Computed values

When an O atom (bonded to 2 In and 1 Ga at 1.83 to 2.26 Å) in amorphous In-Ga oxide (In:Ga = 1:2) (defect-free, quenched sample 5) is calculated with HSE06 on r2SCAN geometries (remark: such values missed their lab check; a learned potential made the glass), the ¹⁷O quadrupole coupling constant (C_Q) is 5.68 MHz. When an In atom (bonded to 6 O; 3.95 Å from the defect) at interstitial H (charge -1; as a hydroxyl; nearest metals Zn at 2.6 Å, Zn at 2.6 Å, In at 2.6 Å, In at 2.8 Å and In at 2.8 Å) in amorphous InGaZnO_x (In/Ga/Zn molar ratio 2/1/3) is calculated with DFT (r2SCAN) (remark: such values missed their lab check, which had only other elements; a learned potential made the glass; it may ionize in a larger cell; metals trap two of the electrons, and in HSE06 such forms are almost never as stable as charge +1; includes a lasting rearrangement of the glass), the ¹¹⁵In C_Q is 195 MHz and the η (EFG) is 0.48. When an ordered monolayer of the alkene C14H28 (C-H* + R-CH=CH2 → C-CH2CH2R*, R = dodecyl) on diamond(111) with each outermost C atom bearing one H is calculated with optB88-vdW on rev-vdW-DF2 geometries (remark: not checked against measurements; a small difference, which magnifies errors), the ΔE per added molecule (3.65 → 4.56 molecules/nm², ΔE < 0 favorable) is -2.2 eV and the ΔE per added molecule (4.56 → 5.21 molecules/nm², ΔE < 0 favorable) is -1.5 eV. We ran G0W0@ωB97X-D3(BJ)//ωB97X-D3(BJ) on gaseous Si(NMe2)3 (name: tris(dimethylamido)silicon) (remark: not checked against measurements) and found that its binding energy of occupied level 13 counted down from the HOMO, degenerate levels counted once is 17.2 eV, its binding energy of occupied level 14 counted down from the HOMO, degenerate levels counted once is 20.1 eV, its binding energy of occupied level 15 counted down from the HOMO, degenerate levels counted once is 20.9 eV, its binding energy of occupied level 16 counted down from the HOMO, degenerate levels counted once is 22.8 eV, its binding energy of occupied level 17 counted down from the HOMO, degenerate levels counted once is 27.4 eV and its binding energy of occupied level 18 counted down from the HOMO, degenerate levels counted once is 27.9 eV. When gaseous Ni(MeCp) (name: (methylcyclopentadienyl)nickel) is calculated with binary-encounter-Bethe (BEB) theory on G0W0 levels//ωB97X-D3(BJ) (remark: not checked against measurements), the Maxwellian electron-impact ionization rate coefficient at Te = 2 eV is 1.2e-15 m³/s, the Maxwellian electron-impact ionization rate coefficient at Te = 3 eV is 6.5e-15 m³/s, the Maxwellian electron-impact ionization rate coefficient at Te = 5 eV is 3.3e-14 m³/s and the Maxwellian electron-impact ionization rate coefficient at Te = 10 eV is 1.5e-13 m³/s. When a Co-on-Ca substitution (CoCa) in calcium difluoride (CaF₂) (space group Fm3̄m) is calculated with hybrid DFT (HSE06) (remark: this charge state isn't settled), the minimum Co–F interatomic distance in charge state -3 is 2.51 Å and the off-center distance of the Co dopant, charge state -3 is 1.03 Å. When the CoSi₂(001)/Pca2_1-Hf₀.₅Zr₀.₅O₂(001)/CoSi₂(001) junction in short circuit with Si termination of both electrodes (thickness 10 cation planes, ordered alloy, CoSi₂ (fluorite structure) strained to the film, abrupt single-domain model, P relative to cubic fluorite) is calculated with PBEsol with a finer k-mesh on r2SCAN+rVV10 geometries (remark: the same calculation in r2SCAN+rVV10 missed its lab check; the electrode is strained by up to 5.1%; includes any change in the interface's bonding), the switching-induced shift of the electron injection barrier (P away from minus toward the electrode) is -0.04 eV. When an O atom (bonded to 2 In and 2 Ga; 2.68 Å from the defect) at an O vacancy holding one H (charge +1; as H on metal; the missing O was bonded to 1 In, 2 Ga and 1 Zn; nearest metals Ga at 1.9 Å, In at 2.4 Å, Zn at 2.5 Å, Ga at 2.6 Å and Ga at 3.5 Å) in amorphous In-Ga-Zn oxide (In:Ga:Zn = 3:2:1) is calculated with DFT (r2SCAN) (remark: not checked against measurements; a learned potential made the glass; without the cell's charged background, about 0.2 eV higher per unit of positive charge; with the core hole its sign may differ), the initial-state O 1s core-level binding energy shift relative to the O average in the defect-free film is 0.50 eV and the O 1s binding energy shift in the initial-state approximation, relative to the same atom without the defect is -0.03 eV. We ran rev-vdW-DF2 on SiH₃N(CH₃)₂ on IrSi(011) (axes b < a < c), Si termination, precovered with 19.1 Ir per nm² (surface cell area 1.57 nm²) (remark: it may split as it lands) and found that its net QTAIM charge on the adsorbate is 0.21 e, its change in surface work function after adsorption is -0.91 eV and its maximum harmonic vibrational wavenumber of the adsorbate is 3032 cm^-1. When the aqueous cleavage of the In-O bond of InCl2(H2O)-OIn(OH)2(H2O) (a cluster model of In2O3) by HF with H3O⁺ (3 further explicit waters, etchant at 1 mol/L, its parts already together, an alternative to the lowest path found, a path on which the metal first binds the new group) is calculated with ωB97M-V/SMD//B3LYP-D4 (remark: this method missed its lab check; rough, as a constrained structure stands in for a saddle; a structure keeps a stray imaginary mode; the metal has fewer neighbors than in many solids, so may react far more easily than its film; the metal may hold too few waters; ωB97M-V's barriers on metals are below measured ones; forms with a further bridge, which can be much lower, were left out), the maximum Gibbs energy rise from the reactants or any minimum to a later transition state at 25 °C is 53.8 kJ mol⁻¹. When Ir–C₂H₄ bond cleavage in adsorbed Ir(C₂H₄), giving Ir* + C₂H₄*, on Ir(100) is calculated with rev-vdW-DF2 (remark: this method puts whole depositions too far uphill), the ΔE_rxn (species adsorbed separately) is 0.26 eV. We ran hybrid DFT (HSE06) on the vacancy–Zr complex (VO–ZrLa) in hexagonal lanthanum(III) oxide (charge 0, spin 1/2, on the O site with 4 La at a mean 2.39 Å, about Cs symmetry, nucleus: La with 6 O at 2.37 to 2.78 Å, 3.51 Å from the atom with the most spin, mean of 2 alike) (remark: hardly checked against measurements for such a metal; this charge is never the stable one; the orbital term is left out, and may be large; the isotropic part lacks core polarization) and found that its isotropic HFCC for lanthanum-139 is 30.3 MHz and its b(¹³⁹La) (A∥ = a_iso + 2b) is -5.31 MHz.